DFT (PBEsol) run on orthorhombic As1 B1 In4 P4 (space group Imm2) (remark: doubtful: it includes the strain energy of another functional's geometry) finished: heat of formation = 0.02 eV per atom